In3AsP2 in Cc, free carriers (electrons) | r2SCAN + spin-orbit coupling | (PF/τ)_max (900 K, abs(S) ≥ 100 μV/K) 4.6 ×10¹⁰ W/(m K² s)
BaSn3Te4 in Cmmm, p-type transport | r2SCAN + spin-orbit coupling (remark: The undoped crystal's own electrons and holes change the coefficient by 10 μV/K or more up to 10¹⁸ per cm³ at 600 K and up to 10¹⁹ at 900 K, and the second set's often at heavier doping and lower temperature too. Those values, of which some even have their sign reversed, hang on the gap, and on giving electrons and holes the same relaxation time. r2SCAN usually makes a gap too narrow. HSE06 gives these bands a gap of 0.41 eV) | maximum PF/τ at 300 K 24 ×10¹⁰ W/(m K² s) | maximum PF/τ at 600 K 52 ×10¹⁰ W/(m K² s) | maximum PF/τ at 900 K 67 ×10¹⁰ W/(m K² s)
tetragonal CsN3, free carriers (electrons) | r2SCAN + spin-orbit coupling | maximum PF/τ at 300 K 16 ×10¹⁰ W/(m K² s) | maximum PF/τ at 600 K 43 ×10¹⁰ W/(m K² s) | maximum PF/τ at 900 K 67 ×10¹⁰ W/(m K² s)
MgZn2As2 in P-3m1, p-type transport | HSE06 + spin-orbit coupling | maximum PF/τ at 300 K 6.0 ×10¹⁰ W/(m K² s) | maximum PF/τ at 600 K 22 ×10¹⁰ W/(m K² s) | maximum PF/τ at 900 K 43 ×10¹⁰ W/(m K² s)
CsSH in I4/m, free carriers (electrons) | HSE06 + spin-orbit coupling | maximum PF/τ at 300 K 5.5 ×10¹⁰ W/(m K² s) | maximum PF/τ at 600 K 19 ×10¹⁰ W/(m K² s) | maximum PF/τ at 900 K 40 ×10¹⁰ W/(m K² s)
ordered Ge0.75Si0.25O2 in P3221, p-type transport | HSE06 + spin-orbit coupling (remark: The holes are so heavy that they may hop rather than move in bands, which the calculation assumes) | maximum PF/τ at 300 K 9.0 ×10¹⁰ W/(m K² s) | maximum PF/τ at 600 K 11 ×10¹⁰ W/(m K² s) | maximum PF/τ at 900 K 12 ×10¹⁰ W/(m K² s)
MgZrN2 in Pnma, holes | HSE06 + spin-orbit coupling | maximum PF/τ at 300 K 4.9 ×10¹⁰ W/(m K² s) | maximum PF/τ at 600 K 16 ×10¹⁰ W/(m K² s) | maximum PF/τ at 900 K 36 ×10¹⁰ W/(m K² s)
YAuGe in P63mc, free carriers (electrons) | HSE06 + spin-orbit coupling | maximum PF/τ at 300 K 17 ×10¹⁰ W/(m K² s) | maximum PF/τ at 600 K 34 ×10¹⁰ W/(m K² s) | maximum PF/τ at 900 K 35 ×10¹⁰ W/(m K² s)
cubic Y2O3, p-type transport | HSE06 + spin-orbit coupling | maximum PF/τ at 300 K 16 ×10¹⁰ W/(m K² s) | maximum PF/τ at 600 K 18 ×10¹⁰ W/(m K² s) | maximum PF/τ at 900 K 19 ×10¹⁰ W/(m K² s)
RbCd(CO3)F in P-6c2, electrons | HSE06 + spin-orbit coupling | maximum PF/τ at 300 K 3.1 ×10¹⁰ W/(m K² s) | maximum PF/τ at 600 K 8.6 ×10¹⁰ W/(m K² s) | maximum PF/τ at 900 K 17 ×10¹⁰ W/(m K² s)
CaCd2As2 in P-3m1, free carriers (electrons) | HSE06 + spin-orbit coupling | (PF/τ)_max (300 K, abs(S) ≥ 100 μV/K) 1.2 ×10¹⁰ W/(m K² s) | (PF/τ)_max (600 K, abs(S) ≥ 100 μV/K) 6.1 ×10¹⁰ W/(m K² s)
SbP3O9 in Cc, free carriers (electrons) | HSE06 + spin-orbit coupling | maximum PF/τ at 300 K 7.2 ×10¹⁰ W/(m K² s) | maximum PF/τ at 600 K 12 ×10¹⁰ W/(m K² s) | maximum PF/τ at 900 K 12 ×10¹⁰ W/(m K² s)
Cu2ZnSiSe4 in I-4, p-type transport | r2SCAN + spin-orbit coupling (remark: The undoped crystal's own electrons and holes change the coefficient by 10 μV/K or more up to 10¹⁸ per cm³ at 900 K, and the second set's often at heavier doping and lower temperature too. Those values hang on the gap, and on giving electrons and holes the same relaxation time. r2SCAN usually makes a gap too narrow. HSE06 gives these bands a gap of 1.87 eV) | maximum PF/τ at 300 K 16 ×10¹⁰ W/(m K² s) | maximum PF/τ at 600 K 43 ×10¹⁰ W/(m K² s) | maximum PF/τ at 900 K 63 ×10¹⁰ W/(m K² s)
PbPo in Fm-3m, p-type transport | HSE06 + spin-orbit coupling | maximum PF/τ at 300 K 48 ×10¹⁰ W/(m K² s) | maximum PF/τ at 600 K 110 ×10¹⁰ W/(m K² s) | maximum PF/τ at 900 K 160 ×10¹⁰ W/(m K² s)
NaCd4P3 in R-3m, electrons | HSE06 + spin-orbit coupling | (PF/τ)_max (300 K, abs(S) ≥ 100 μV/K) 1.3 ×10¹⁰ W/(m K² s) | (PF/τ)_max (600 K, abs(S) ≥ 100 μV/K) 4.9 ×10¹⁰ W/(m K² s)
Sr2MgAsP in Cmc21, p-type transport | HSE06 + spin-orbit coupling | (PF/τ)_max (300 K, abs(S) ≥ 100 μV/K) 4.4 ×10¹⁰ W/(m K² s)